Simulation summary

At the ωB97X-D3(BJ) level, the gas-phase ligand exchange Zn(C2H5)2 + Si2H6 → ZnH(C2H5) + CH3CH2SiH2SiH3 shows a singlet TS entropy relative to isolated reactants (T = 298 K, p = 1 bar) of -177.4 J/(mol K) and a zero-point energy correction to the activation enthalpy from separated reactants (singlet pathway) of 5.2 kJ mol⁻¹.
At the transition-state theory on r2SCAN+rVV10 level, the reaction Mo(PhEt)2 → C16H19Mo* + H* (by C-H scission, on the surface's metal atoms; Mo(PhEt)2 = bis(ethylbenzene)molybdenum) at a full inhibitor layer of bis(dimethylamino)dimethylsilane (bound by SiMe2(NMe2)2 → SiC4H12N* + C2H6N*; 1.1 per nm²) on bare TiN(100) surface (supercell area 1.78 nm², p_gas = 10 Pa) (remark: not checked against measurements; a structure isn't fully relaxed; with estimated vibrations) shows a log10 γ (γ = reaction probability per collision) at 250 °C of -15.2.
At the r2SCAN ΔSCF on r2SCAN+rVV10 geometries level, an O atom (bonded to C; O-C 1.18 Å) of intact adsorbed Co(CO)3(NO) on pristine p(2×2)-reconstructed Si(100) with buckled dimers (adsorbed at a surface density of 0.85 × 10¹⁴ per cm²) (remark: not checked against measurements; less sure, as electrons probably drifted into a level that the hole pulls down) shows an O 1s core-level shift with respect to C-bound O in gaseous Co(CO)3(NO) of -3.35 eV and a core-hole screening part of the O 1s CLS relative to O bonded to C in an isolated Co(CO)3(NO) molecule of -2.61 eV.
According to r2SCAN+rVV10, a SrTiO3-based perovskite alloy with 1 La on the Sr sublattice and 1 Al on the Ti sublattice per 4 formula units (lowest arrangement found, (110) film at -2% biaxial strain, space group Pm, pseudocubic axes a ≤ b) (remark: not checked against measurements; for one orientation of the dopants; its symmetry isn't settled; omits the quantum motion that keeps real SrTiO3 non-polar; includes local shifts around the defects) has an average polar displacement of Ti along a of 0.007 angstrom, an average Ti polar off-centering along b of 0.007 angstrom and an avg. Ti polar shift ∥ c of 0.010 angstrom.
According to PBE0-D3(BJ)//ωB97X-D3(BJ), the gas-phase dissociative ionization e⁻ + SiH(NiPr2) → SiH + NiPr2⁺ (rearranged) + 2 e⁻ (remark: not checked against measurements) has a thermochemical threshold at 0 K of 9.06 eV.
At the optB88-vdW//rev-vdW-DF2 level, the splitting of cyclo[C(CH2CH3)(SiI2)CHCHCHCH] into cyclo[C(CH2CH3)(SiI)CHCHCHCH] and atomic iodine on silicon-terminated IrSi(011) (all species adsorbed, axes b < a < c) (remark: not checked against measurements) shows a ΔEr (each adsorbed species calculated separately) of -0.11 eV.
According to B2GP-PLYP-D3(BJ)//ωB97X-D3(BJ), the electron-induced dipolar dissociation of gaseous OsBr4 into Br⁻ and OsBr3⁺ (remark: not checked against measurements; a ground state's spin is unsure) has a thermochemical threshold at 0 K of 7.79 eV.
According to r2SCAN+rVV10//rev-vdW-DF2, C–O bond scission in cyclo[CH(O)CHCHCHCH]* to give C5H5* and O* on Rh(111) (remark: the same calculation in rev-vdW-DF2 missed its lab check; the slab's lower magnetic state isn't used) has an activation barrier relative to the adsorbed reactant of 0.57 eV.
At the LAK on r2SCAN geometries level, an O atom (bonded to 1 In, 1 Ga and 2 Zn; 2.61 Å from the defect) at an O vacancy holding one H (charge -1; as H on metal; the missing O was bonded to 2 In and 2 Zn; nearest metals Zn at 1.9 Å, In at 2.1 Å, In at 2.1 Å, Zn at 2.5 Å and In at 3.2 Å) in a-InGaZnO (In:Ga:Zn = 5:1:6) (remark: such values missed their lab check; a learned potential made the glass; it may ionize in a larger cell; metals trap two of the electrons, and in HSE06 such forms are almost never as stable as charge +1) shows a ¹⁷O C_Q of 2.01 MHz.
At the HSE06 on r2SCAN geometries level, N-site P at a c-type TSD in hexagonal gallium mononitride (GaN) (P6_3mc) (Burgers vector b = [0001], ξ ∥ [0001], most stable core structure found, defect spacing of 10.4 Å along the dislocation line) (remark: the same calculation in r2SCAN missed its lab check in Si; the core shifts or is rebuilt, so it depends on the defects' spacing) shows a binding energy to the dislocation (positive = attractive) for a mid-gap Fermi level, charge state +2 at the core and 0 in the bulk of 3.52 eV, a defect–dislocation binding energy for q = +1, positive for attraction of 4.84 eV and a defect–dislocation binding energy for q = 0, positive for attraction of 3.11 eV.
At the B3LYP-D4/C-PCM level, the intermediate in the aqueous cleavage of the Al-O bond of AlF2(H2O)-OAl(OH)2(H2O) (a cluster model of Al2O3) by HF with H3O⁺ (3 further explicit waters, etchant at 1 mol/L, its parts already together, a path on which the metal first binds the new group; at this point: with the bond whole and a new group other than water on the metal) shows an Al(central)–O(leaving) bond length of 1.786 angstrom.
At the rev-vdW-DF2 level, an adlayer of C2H5 on Al-terminated RuAl(100) (1.07 nm² cell) shows a work function at an adsorbate density of 0.9 nm⁻² of 3.64 eV, a mean atoms-in-molecules (Bader) net charge per adsorbate at 0.9 per square nanometre of -0.80 e, a work function at an adsorbate density of 2.8 nm⁻² of 4.02 eV, a mean atoms-in-molecules (Bader) net charge per adsorbate at 2.8 per square nanometre of -0.78 e, a work function at an adsorbate density of 3.7 nm⁻² of 4.12 eV and a mean atoms-in-molecules (Bader) net charge per adsorbate at 3.7 per square nanometre of -0.77 e.
At the DFT-r2SCAN level, antimony replacing arsenic at the intrinsic stacking fault on the (111) plane in cubic aluminium arsenide (AlAs) (F-43m) (charge state 0) shows a QTAIM charge of Sb in the site adjacent to the fault plane of -1.94 e, a nearest-neighbour distance of Sb at the site closest to the fault plane of 2.607 angstrom, a QTAIM charge of Sb at a site remote from the fault of -1.94 e, a nearest-neighbor distance of Sb far from the fault of 2.604 angstrom and a relaxation volume far from the fault of 11.9 Å3.
According to DFT-r2SCAN, cubic InHfCu2 (Fm-3m) (remark: not checked against measurements) has a total Fermi surface area, summed over both spins of 24.3 Å⁻², a Fermi velocity averaged over the Fermi surface of 8.00 ×10⁵ m/s and a Fermi-level DOS per atom of 0.302 states/(eV atom).
According to transition-state theory with Eckart tunneling on ωB97M-V//ωB97X-D3(BJ), the gas-phase reaction HfCpCl3 + C6H5OH → Hf(OC6H5)CpCl2 + HCl (second reactant: a molecular model of a phenolic hydroxyl; surface modeled: an oxidised carbon mask, or a resist) (remark: not checked against measurements) has a log10 of the reaction efficiency k/k_coll at 100 °C in the high-pressure limit of -9.8, a log10 of the reaction efficiency k/k_coll at 200 °C in the high-pressure limit of -9.2, a log10 of the reaction efficiency k/k_coll at 300 °C in the high-pressure limit of -8.9 and a log10 of the reaction efficiency k/k_coll at 400 °C in the high-pressure limit of -8.6.
According to DFT-r2SCAN, the V_O-V_O associate in bixbyite yttrium sesquioxide (most stable configuration of each charge state) (remark: the supercell may bias an open shell's anisotropy; not checked against measurements) has a (dE_f/dε_∥)_min over orientations, (001) biaxial strain, tension positive, q = +1, EF = E_VBM of -29 meV/%, a largest (most positive) strain derivative of the formation energy among defect orientations, (001) biaxial tension, charge state +1, Fermi level at the valence band maximum of 3 meV/%, a lowest slope of formation energy vs. tensile strain among defect orientations, uniaxial stress along [110], charge +1, Fermi level at the valence band maximum of -20 meV/% and a strain coefficient of the formation energy (tension positive) for uniaxial loading along [110] with free lateral relaxation, most positive over orientations, charge +1, Fermi level at EV of 22 meV/%.
According to DFT-r2SCAN, a Zn atom (bonded to 4 O; 2.59 Å from the defect) at interstitial H (charge -1; as H on metal; nearest metals In at 1.8 Å, Zn at 2.3 Å, Zn at 2.6 Å, Zn at 2.7 Å and In at 3.2 Å) in amorphous In-Zn oxide (In:Zn = 1:1) (remark: not checked against measurements; a learned potential made the glass; usually not the lowest form at this charge; without the cell's charged background, about 0.2 eV higher per unit of positive charge; with the core hole its sign may differ) has an initial-state Zn 1s core-level shift (CLS) from the mean Zn binding energy in the defect-free film of 0.18 eV and an initial-state contribution to the Zn 1s binding energy shift, referenced to the same atom with no defect present of 0.26 eV.
According to LAK on r2SCAN geometries, an In atom (bonded to 5 O; 3.56 Å from the defect) at an O vacancy holding one H (charge +1; as H on metal; the missing O was bonded to 2 In and 1 Ga; nearest metals Ga at 2.0 Å, In at 2.4 Å, In at 2.7 Å, In at 3.1 Å and In at 3.3 Å) in a-InGaZnO (In:Ga:Zn = 10:1:1) (remark: such values missed their lab check, which had only other elements; a learned potential made the glass; the sign means little, as η is near 1) has a ¹¹⁵In nuclear quadrupole coupling constant (C_Q) of -148 MHz.
At the ωB97M-V/C-PCM//B3LYP-D4 level, aqueous-phase scission of the zirconium–oxygen bond in Zr(OH)2F-OZr(OH)3 (a molecular model for ZrO2) by the F⁻ ion (3 additional explicit water molecules, 1 M etchant, pathway in which the metal first binds the incoming group) (remark: this method missed its lab check; the metal has fewer neighbors than in many solids, so may react far more easily than its film; the metal may hold too few waters; ωB97M-V's barriers on metals are below measured ones; forms with a further bridge, which can be much lower, were left out) shows a ΔG‡(25 °C, largest rise from reactants or any earlier minimum) of 68.3 kJ mol⁻¹ and a decadic logarithm of the Eyring–Polanyi rate per bond in s⁻¹ at 25 °C with etchant at 1 mol dm⁻³ of 0.8.
At the a mean-field microkinetic model on r2SCAN+rVV10//rev-vdW-DF2 (worse than guessing on published processes) level, thermal ALD of NiAl on Al/Ni-terminated NiAl(110) from Ni(CH2CHCH2)Cp, then Al(CH3CH(CH2)CH3)3 (doses: 10 Pa for 2 s then 100 Pa for 10 s, with 5 s purges) (remark: this model missed its lab check; the model has no sink for the precursor's carbon, so any that stays limits growth; no growth of NiAl, with solid C favoured; that may be false, as this functional puts deposition too far uphill) shows a net areal density of Al atoms added per cycle at 100 °C of 0.00 atoms/nm², a net areal density of Ni atoms added per cycle at 100 °C of 0.00 atoms/nm², a net areal density of Al atoms added per cycle at 200 °C of 0.00 atoms/nm², a net areal density of Ni atoms added per cycle at 200 °C of 0.00 atoms/nm², a net areal density of Al atoms added per cycle at 300 °C of 0.00 atoms/nm² and a net areal density of Ni atoms added per cycle at 300 °C of 0.00 atoms/nm².
At the PBEsol + Landauer transport level, the Σ3 (441)/(225)[1-10] asymmetric tilt grain boundary of CsCl-structured IrAl (remark: the same calculation in r2SCAN missed its lab check on pure metals' clean boundaries; may not be converged) shows a resistance-area product of 7.81 fΩ m², a ⟨R⟩ for electrons impinging from the (441) grain of 71.6 %, a ⟨R⟩ for electrons impinging from the (225) grain of 72.1 % and a Landauer conductance divided by cross-sectional area of 0.09201 ×10¹⁵ S/m².
At the r2SCAN on r2SCAN+rVV10 geometries level, an F atom (bonded to C; one of 3 alike) of intact adsorbed CF3COOH on clean (010) face of orthorhombic NiSi (Pnma, shortest axis b) (adsorbed at a surface density of 0.89 × 10¹⁴ per cm²) (remark: the thin slab distorts; the surface is metastable, as it has a lower form; at best metastable, as a reacted form is lower) shows a ground-state partial charge on F from Bader analysis of -0.67 e, an atoms-in-molecules (AIM) charge on F with the core vacancy present and its charge counted of 0.05 e, a ΔN_Bader of the adsorbate (core-hole state minus ground state, overestimates charge transfer) of 0.30 and a spread of the F 1s initial-state shifts across like atoms (highest minus lowest) of 0.07 eV.
According to HSE06 on r2SCAN+rVV10 geometries, wurtzite-type AlN with zinc substituted on 25% and silicon on 25% of the cation sites (zero pressure, single Al24Zn12Si12N48 SQS realization, lowest switching path found with all atoms free to move independently, 48 f.u.) (remark: not checked against measurements) has a ΔEsw (switching barrier) of 96.7 meV per formula unit.
According to LDA on r2SCAN+rVV10 geometries, a free-standing (112) slab of tetragonal (P42/nmc) HfO2 with 8 cation layers (Miller indices referred to a 3.6 × 3.6 × 5.2 Å cell, clean surface) (remark: not checked against measurements) has a bulk energy of the parent phase with respect to monoclinic P21/c bulk of 114.6 meV per cation.